Computed values

| Compound | Space group | Case | Method | Remark | Surface formation energy [J m⁻²] |
|---|---|---|---|---|---|
| (110) B2 BeCu surface | - | t_film = 20.7 Å | r2SCAN meta-GGA | - | 2.02 |
| CsVCl6 | F-43m | (110) surface, 7.1 Å film | r2SCAN meta-GGA | - | 0.06 |
| (100) Al2PdZr2 surface | P4/mbm | t_film = 12.9 Å | r2SCAN meta-GGA | - | 1.95 |
| TaNiP | Pnma | (100) surface, 9.1 Å film | r2SCAN meta-GGA | - | 2.56 |
| (11-20) PbSe2Sr surface | R-3m | t_film = 4.4 Å | DFT (PBEsol) | - | 0.41 |
| (001) ordered Sc0.75Al0.25N surface | Pmmn | t_film = 12.3 Å | HSE06 hybrid DFT | - | 2.81 |
| (010) AsMo2S2 surface | P21/m | t_film = 4.7 Å | PET-OMAD-S (machine-learned potential) | - | 1.28 |
| Mn2Ta2O7 | C2/m | (010) surface, 8.9 Å film | MACE-MPA-0 (machine-learned potential) | not the ground state | 0.69 |
| (10-10) IrMn5 surface | P-62m | t_film = 7.6 Å | DFT-LDA | doubtful: it includes the strain energy of another functional's geometry | 4.04 |
| (11-20) AuNiSbSn surface | P3m1 | t_film = 4.1 Å | r2SCAN meta-GGA | - | 0.70 |
| (110) COTi4 surface | I41md | t_film = 7.4 Å | SOGGA | doubtful: it includes the strain energy of another functional's geometry | 3.01 |
| (110) Co4NiPd surface | Amm2 | t_film = 5.4 Å | HSE06 hybrid DFT | doubtful: it includes the strain energy of another functional's geometry | 1.36 |
| (100) Ag2GeSiSr surface | I4mm | t_film = 6.6 Å | PET-OMat-S (machine-learned potential) | - | 0.80 |
| (010) ordered Sr0.2Ca0.8S surface | C2/m | t_film = 8.1 Å | WC | doubtful: it includes the strain energy of another functional's geometry | 1.01 |
| (101) BaFMgP surface | P4/nmm | t_film = 7.8 Å | DFT (PBEsol) | - | 0.74 |
| TiPtAuCu | I-4m2 | (100) surface, 11.7 Å film | WC | doubtful: it includes the strain energy of another functional's geometry | 2.00 |
| (100) Ni4Pd surface | C2/m | t_film = 10.8 Å | DFT-LDA | doubtful: it includes the strain energy of another functional's geometry | 2.78 |
| (100) BaBiCdF surface | P4/nmm | t_film = 9.3 Å | DFT (PBEsol) | - | 0.50 |
| (010) AgAl2MgSr surface | Imm2 | t_film = 6.8 Å | r2SCAN meta-GGA | - | 0.92 |
| Co4NiCu | P3m1 | (11-20) surface, 7.4 Å film | MACE-MPA-0 (machine-learned potential) | - | 2.35 |
| CoMoAs2 | P63/mmc | (10-10) surface, 5.9 Å film | MACE-MPA-0 (machine-learned potential) | - | 1.35 |
| (010) Ni2Pt surface | C2/m | t_film = 3.7 Å | MEAM (force field) | - | 2.00 |
| (010) Au5SnY6 surface | Cmmm | t_film = 22.8 Å | DFT (PBEsol) | - | 1.05 |
| (110) Ni3WZn2 surface | P4/mmm | t_film = 3.8 Å | HSE06 hybrid DFT | doubtful: it includes the strain energy of another functional's geometry | 2.06 |
| (001) O4SrTe surface | P2/c | t_film = 10.6 Å | PBEsol+D3(BJ) | doubtful: it includes the strain energy of another functional's geometry | 1.07 |
| (10-10) FeHf2Mn3 surface | P63/mmc | t_film = 12.5 Å | PET-OMat-S (machine-learned potential) | - | 2.31 |
| LiBaP | P-6m2 | (11-20) surface, 17.5 Å film | r2SCAN meta-GGA | - | 0.75 |
| (001) AgAu2 surface | I4/mmm | t_film = 12.3 Å | r2SCAN+SOC | - | 0.93 |
| Ti2AlO5 | Cmcm | (001) surface, 4.8 Å film | BLYP+U | doubtful: it includes the strain energy of another functional's geometry | 1.25 |
| (100) Ag2In2Sn surface | P4/mbm | t_film = 16.4 Å | DFT (PBEsol) | doubtful: the cells may differ in a second way, such as a distortion that only some of them made, so their differences needn't come from the stated change | 0.62 |
| (100) Fe5Pd2Pt5 surface | C2/m | t_film = 18.1 Å | SevenNet-0 (machine-learned potential) | - | 1.60 |
| (110) Fe8Ga surface | I4/mmm | t_film = 17.9 Å | r2SCAN+rVV10 | - | 2.98 |